[rVV10] Ta-Cu compound TaCu₂ in Immm: volume = 14 Å³/atom